compound	space group	system	expt.	theory	remark	result
TaN	P-62m	Na substituting for Ta (6-fold site), 1 in 18	-	r2SCAN	-	a-axis lattice constant 5.219 Å; lattice parameter c 2.916 Å; ⟨d⟩ from the doped site to its 6 NNs 2.250 Å; ΔV_atom/V_atom 0.432 %
1T-ZrTe2	-	gallium on the zirconium site, 11.1% Ga	-	r2SCAN+D3(BJ)	-	a-axis lattice constant 3.992 Å; lattice parameter c 6.655 Å; ⟨d⟩ from the doped site to its 6 NNs 2.854 Å; ΔV_atom/V_atom -0.391 %
Bi2S3O12	C2/c, #15	bromine on the oxygen site (site 1 of 6), 1 in 24	-	PBEsol	-	a-axis lattice constant 17.66 Å; lattice parameter b 6.816 Å; lattice parameter c 8.328 Å; average distance from the dopant atom to the nearest neighboring atom 2.674 Å; ΔV_atom/V_atom 2.578 %
Cu2CdGeSe2Te2	P1, #1	-	-	HSE06	-	a-axis lattice constant 5.988 Å; lattice parameter b 6.003 Å; lattice parameter c 7.131 Å; ρ 5.783 g/cm3; mean NN distance 2.496 Å; avg. distance from Cu to its 4 NNs 2.518 Å
ReOF2	-	manganese on the rhenium site in a sheet, 1 in 8	-	r2SCAN	-	a-axis lattice constant 3.700 Å; lattice parameter b 5.466 Å; thickness excluding van der Waals radii 4.615 Å; ⟨d⟩ from the doped site to its 4 NNs 1.845 Å; areal strain based on area per atom -0.501 %
URhGa5	P4/mmm, #123	tantalum on the uranium site, 1 in 4	-	PBEsol	doubtful	a-axis lattice constant 4.235 Å; lattice parameter c 6.672 Å; ⟨d⟩ from the doped site to its 14 NNs 2.955 Å; ΔV_atom/V_atom -1.372 %
B5N4As	Imm2, #44	zinc on the boron site (next to 3 N), 10% Zn	-	r2SCAN	-	a-axis lattice constant 2.730 Å; lattice parameter b 14.07 Å; lattice parameter c 3.992 Å; ⟨d⟩ from the doped site to its 3 NNs 1.875 Å; ΔV_atom/V_atom 5.910 %
FeCo2InN	P4/mmm	O substituting for N, 1 in 6	-	PBEsol	-	a-axis lattice constant 3.809 Å; lattice parameter c 3.812 Å; ⟨d⟩ from the doped site to its 6 NNs 1.951 Å; ΔV_atom/V_atom 0.784 %
CaAu2Zn2Ga2	R-3m, #166	silver on the gold site, 25% Ag	-	r2SCAN	doubtful: differences from other cells or methods may come from unequal k-meshes, smearings or other settings	a-axis lattice constant 4.387 Å; lattice parameter c 24.21 Å; ΔV_atom/V_atom -0.059 %
Ni2In3	P-3m1, #164	antimony on the nickel site, 1 in 12	-	r2SCAN	-	a-axis lattice constant 4.462 Å; lattice parameter c 5.344 Å; ⟨d⟩ from the doped site to its 11 NNs 2.915 Å; ΔV_atom/V_atom 4.743 %
Ga2Al3N3P2	R3m	-	-	r2SCAN	-	a-axis lattice constant 3.400 Å; lattice parameter c 42.59 Å
Sn7GeSi6	R3m, #160	indium on the tin site (site 6 of 7), 1 in 21	-	r2SCAN	-	a-axis lattice constant 4.229 Å; lattice parameter c 74.09 Å; ⟨d⟩ from the doped site to its 4 NNs 2.682 Å; ΔV_atom/V_atom -0.348 %
Mn6GaGe	P-6m2	-	-	PBEsol	-	a-axis lattice constant 5.072 Å; lattice parameter c 4.095 Å
NaZr2TiF11	C2/m	Cl substituting for F (site 1 of 5), 1 in 22	-	r2SCAN	-	a-axis lattice constant 9.334 Å; lattice parameter b 6.734 Å; lattice parameter c 8.005 Å; ⟨d⟩ from the doped site to its 2 NNs 2.590 Å; ΔV_atom/V_atom 0.519 %
cotunnite HfO2	Pnma	Fe substituting for Hf, 1 in 8	-	r2SCAN	-	a-axis lattice constant 5.542 Å; lattice parameter b 3.357 Å; lattice parameter c 6.510 Å; ⟨d⟩ from the doped site to its 9 NNs 2.378 Å; ΔV_atom/V_atom 1.882 %
SnSSe	I212121	As substituting for Se, 25% As	-	HSE06	-	a-axis lattice constant 5.863 Å; lattice parameter b 6.132 Å; lattice parameter c 10.37 Å; ⟨d⟩ from the doped site to its 2 NNs 2.623 Å; ΔV_atom/V_atom -2.277 %
MgZn5S3Te3	P3m1, #156	arsenic on the sulfur site (site 1 of 3), 1 in 9	-	r2SCAN	-	a-axis lattice constant 4.069 Å; lattice parameter c 20.61 Å; ⟨d⟩ from the doped site to its 4 NNs 2.440 Å; ΔV_atom/V_atom 0.183 %
In9GaSn2	P4/mmm, #123	-	-	PBEsol	-	a-axis lattice constant 4.914 Å; lattice parameter c 12.51 Å
Nb2V2C3	R3m, #160	tantalum on the niobium site (6-fold site), 1 in 8	-	r2SCAN	-	a-axis lattice constant 3.057 Å; lattice parameter c 28.93 Å; ⟨d⟩ from the doped site to its 6 NNs 2.211 Å; ΔV_atom/V_atom -0.081 %
PuNi5	P6/mmm	-	a = 4.872, c = 3.98 Å (CaZn5 type)	PBEsol	-	a-axis lattice constant 4.804 Å; lattice parameter c 3.896 Å
MgLa2GeO6	R-3, #148	sodium on the lanthanum site, 1 in 8	-	PBEsol	-	a-axis lattice constant 5.509 Å; lattice parameter c 13.22 Å; ⟨d⟩ from the doped site to its 3 NNs 2.485 Å; ΔV_atom/V_atom -0.296 %
CdZn2Se2Te	Cm, #8	chlorine on the selenium site (next to 4 Zn), 1 in 12	-	r2SCAN	-	a-axis lattice constant 13.94 Å; lattice parameter b 4.265 Å; lattice parameter c 12.01 Å; ⟨d⟩ from the doped site to its 4 NNs 2.671 Å; ΔV_atom/V_atom 1.422 %
Hg3Zn3S4Se2	Pmm2, #25	tellurium on the sulfur site (site 1 of 4), 1 in 8	-	r2SCAN	-	a-axis lattice constant 4.065 Å; lattice parameter b 4.081 Å; lattice parameter c 17.63 Å; ⟨d⟩ from the doped site to its 4 NNs 2.607 Å; ΔV_atom/V_atom 3.162 %
HfS3	P2_1/m, #11	tellurium on the hafnium site, 12.5% Te	-	HSE06+D3	-	a-axis lattice constant 5.103 Å; lattice parameter b 3.630 Å; lattice parameter c 9.168 Å; ΔV_atom/V_atom 2.624 %